First-principles data

Within DFT-PBE, the point defect Sb_Ge (site 1 of 5) in CGe5Si6 (P3m1) (1/15 substitution) is found to have a near-Fermi-level density of states (DOS, window half-width ≈ 0.4 eV) of 0.110 states/eV per atom.
NbS2Se6W3 (P3m1) was studied in rev-vdW-DF2, where its near-Fermi-level density of states (DOS, window half-width ≈ 0.4 eV) equals 0.249 states/eV per atom.
The point defect Co_Pd (next to 4 Ni and 8 Pd) in Ni5Pd3 (Pm) (with 16.7% cobalt) was studied in AM05, where its near-Fermi-level density of states (DOS, window half-width ≈ 0.4 eV) equals 1.587 states/eV per atom, its spin polarisation in the vicinity of the Fermi level equals -67.69 %, its total spin magnetic moment of the cell equals 10.1 Bohr magnetons and its largest atomic spin magnetic moment equals 1.898 Bohr magnetons.
Within PBE+D3(BJ), monoclinic TaTe2 (C2/m) is found to have a near-Fermi-level density of states (DOS, window half-width ≈ 0.4 eV) of 0.377 states/eV per atom.
Within DFT (LDA), the point defect S_N in MAX-phase AlNTi2 (1/8 substitution) is found to have a near-Fermi-level density of states (DOS, window half-width ≈ 0.4 eV) of 0.456 states/eV per atom.
Within SCAN, CuGe2InO6 (R3) is found to have a near-Fermi-level density of states (DOS, window half-width ≈ 0.4 eV) of 0.073 states/eV per atom.
P substituting for C (site 3 of 4) in Si2CGe (P3m1) (1 in 12) was studied in DFT-PBE, where its near-Fermi-level density of states (DOS, window half-width ≈ 0.4 eV) equals 0.194 states/eV per atom.
Within DFT-PBE, the point defect Ti_Sc (site 3 of 3) in AlC2InSc6 (P4/mmm) (1/18 substitution) (remark: doubtful: the average over energy may be far from the value at the Fermi level itself, and can even change the other way) is found to have a near-Fermi-level density of states (DOS, window half-width ≈ 0.4 eV) of 0.327 states/eV per atom.
The point defect N_C (next to 6 Ti) in C4NbTi3 (R-3m) (1/16 substitution) was studied in DFT-PBE, where its near-Fermi-level density of states (DOS, window half-width ≈ 0.4 eV) equals 0.266 states/eV per atom.
Within DFT-PBE, WMoSi4 (Cmmm) is found to have a near-Fermi-level density of states (DOS, window half-width ≈ 0.4 eV) of 0.112 states/eV per atom.
Within DFT-PBEsol, the neutral point defect Co_Cr (next to 1 Co and 3 Ni) in CoCr2NiSb2 (R3m) (supercell size: 24 atoms) is found to have a near-Fermi-level density of states (DOS, window half-width ≈ 0.4 eV) of 0.959 states/eV per atom, a spin polarisation in the vicinity of the Fermi level of 51.94 %, a total spin magnetic moment of the cell of 21.51 Bohr magnetons and a largest atomic spin magnetic moment of 2.926 Bohr magnetons.
Within PBE+D3(BJ), MoSe4Sn (P-6m2) is found to have a near-Fermi-level density of states (DOS, window half-width ≈ 0.4 eV) of 0.295 states/eV per atom.
The neutral point defect Va_Ag (site 4 of 4) in Ag6SbSn (Pmm2) (supercell size: 32 atoms) was studied in DFT-PBE, where its near-Fermi-level density of states (DOS, window half-width ≈ 0.4 eV) equals 0.289 states/eV per atom.
Within DFT-PBEsol, SbSn2 (P2) is found to have a near-Fermi-level density of states (DOS, window half-width ≈ 0.4 eV) of 0.481 states/eV per atom.
Within DFT (LDA), WMoAs2I2 (Pm) is found to have a near-Fermi-level density of states (DOS, window half-width ≈ 0.4 eV) of 0.435 states/eV per atom.
Within DFT-PBEsol, the point defect Pb_Bi (4-fold site) in Bi3Pt2 (P63/mmc) (with 16.7% lead) is found to have a near-Fermi-level density of states (DOS, window half-width ≈ 0.4 eV) of 0.502 states/eV per atom.
Within DFT (LDA), NbSSe (P3m1) (remark: doubtful) is found to have a near-Fermi-level density of states (DOS, window half-width ≈ 0.4 eV) of 0.684 states/eV per atom.
Within DFT-PBEsol, the point defect Zr_Ti in Cu3Au-type TiZn3 (with 25% zirconium) is found to have a near-Fermi-level density of states (DOS, window half-width ≈ 0.4 eV) of 0.694 states/eV per atom.
Within DFT-PBE, CHf2N (C2/m) (remark: doubtful: the average over energy may be far from the value at the Fermi level itself, and can even change the other way) is found to have a near-Fermi-level density of states (DOS, window half-width ≈ 0.4 eV) of 0.269 states/eV per atom.
Within DFT-PBEsol, L12 CuPt3 (Pm-3m) is found to have a near-Fermi-level density of states (DOS, window half-width ≈ 0.4 eV) of 0.828 states/eV per atom, an arithmetic mean of the Voigt and Reuss shear moduli of 83.55 GPa, a Hill Young's modulus EH of 226.5 GPa, a mixing enthalpy (reference states: Cu and Pt, both in space group Fm-3m) of -108.2 meV atom⁻¹, a Poisson's ratio (Voigt–Reuss–Hill average) of 0.356 and an isotropic aggregate VP of 4.429 km/s.
CHf3N2 (P-3m1) was studied in DFT (r2SCAN), where its near-Fermi-level density of states (DOS, window half-width ≈ 0.4 eV) equals 0.233 states/eV per atom.
Within DFT (r2SCAN), W substituting for Bi in PtBiTe (P213) (12.5% W) is found to have a near-Fermi-level density of states (DOS, window half-width ≈ 0.4 eV) of 0.456 states/eV per atom.
A neutral Sb vacancy (site 2 of 3) in La2MnSb4 (P-4m2) (28-atom cell) was studied in DFT (r2SCAN), where its near-Fermi-level density of states (DOS, window half-width ≈ 0.4 eV) equals 0.382 states/eV per atom, its spin polarisation in the vicinity of the Fermi level equals -2.62 %, its total spin magnetic moment of the cell equals 0.146 Bohr magnetons and its largest atomic spin magnetic moment equals 4.038 Bohr magnetons.
Ge5PbSi3Sn (Cm) was studied in DFT-PBEsol, where its near-Fermi-level density of states (DOS, window half-width ≈ 0.4 eV) equals 0.102 states/eV per atom.
The neutral point defect Va_B (site 2 of 2) in B2FeNi (P21/m) (supercell size: 32 atoms) was studied in DFT-PBE, where its near-Fermi-level density of states (DOS, window half-width ≈ 0.4 eV) equals 0.503 states/eV per atom, its spin polarisation in the vicinity of the Fermi level equals -26.71 %, its total spin magnetic moment of the cell equals 3.867 Bohr magnetons and its largest atomic spin magnetic moment equals 1.148 Bohr magnetons.
Within optB88-vdW, the point defect Sn_As in AsBaCu2P (I4mm) (1/5 substitution) is found to have a near-Fermi-level density of states (DOS, window half-width ≈ 0.4 eV) of 0.415 states/eV per atom.
Within AM05, CoCu3 (Pm-3m) (remark: doubtful) is found to have a near-Fermi-level density of states (DOS, window half-width ≈ 0.4 eV) of 1.109 states/eV per atom and a spin polarisation in the vicinity of the Fermi level of -71.95 %.
Within DFT (LDA), Si13C3 (Pm) is found to have a near-Fermi-level density of states (DOS, window half-width ≈ 0.4 eV) of 0.118 states/eV per atom.
Within DFT (r2SCAN), the point defect Sb_Si (6-fold site) in NiPdSi2 (P21/m) (1/16 substitution) is found to have a near-Fermi-level density of states (DOS, window half-width ≈ 0.4 eV) of 0.323 states/eV per atom.
Within DFT-PBEsol, Ba2NbO6Ti (Fm-3m) is found to have a near-Fermi-level density of states (DOS, window half-width ≈ 0.4 eV) of 0.210 states/eV per atom.
The point defect Ga_Si in Cr3Si (Pm-3n) (1/8 substitution) was studied in TPSS, where its near-Fermi-level density of states (DOS, window half-width ≈ 0.4 eV) equals 0.706 states/eV per atom.
Within DFT-PBE, the point defect Br_S (site 2 of 6) in Mo3S6Se2Ta (Pm) (1/12 substitution) is found to have a near-Fermi-level density of states (DOS, window half-width ≈ 0.4 eV) of 0.153 states/eV per atom.